Sc5GeS4, (110) slab, ~12 Å slab cut parallel to {210} of the cubic parent structure, with Lu occupying the outermost Sc sites
functional: HSEsol+SOC
work function φ: 2.29 eV

Sn2HfF8, lead on the tin site in a sheet, 1 of 8 replaced
functional: HSE06
a: 7.544 Å
unit-cell edge length b: 9.867 Å
thickness excluding van der Waals radii: 3.071 Å
average distance from the impurity site to the 5 nearest atoms: 2.371 Å
relative variation of the area per atom: 1.135 %

Rb3AuSn4(100) slab (Pmmn), thickness t = 10.6 Å
functional: HSE06
electron affinity (EA): 2.75 eV

Ruddlesden–Popper Sr3V2O7 (I4/mmm), scandium on the strontium site (9-fold site), 1 of 12 replaced
functional: HSE06
net magnetic moment of the simulation cell (spin only): 9 Bohr magnetons
maximum local spin moment: 1.535 Bohr magnetons

Sn3Cd2S5 (C2/m)
functional: HSE06
cell volume per atom: 23.0 Å^3/atom

InAl4P4As(11-20) slab (R3m), thickness t = 4.0 Å
functional: PBEsol
ionisation energy: 5.85 eV

HfTi3C2As2(11-20) slab (P3m1), thickness t = 4.8 Å
functional: PET-MAD-S 1.6 (machine-learned potential)
specific surface energy: 2.43 J/m2

K2N2O5 (P1)
functional: HSE06
remark: doubtful: two programs disagree under PBEsol
c lattice constant: 7.088 Å